Computed values

Compound; Symmetry; Method; Calculated smallest direct gap [eV]; measured
Ca5CdO6; Cm; HSE06; 3.950; -
Pb2SnTi3O9; P-3m1, no. 164; r²SCAN+rVV10; 1.609; -
GaAlBN3; P3m1, no. 156; GW (G0W0 from PBE); 4.798; -
fluorite TiO2; Fm-3m, no. 225; AM05; 1.872; TiO2 (anatase, I41/amd): smallest direct gap = 3.5 eV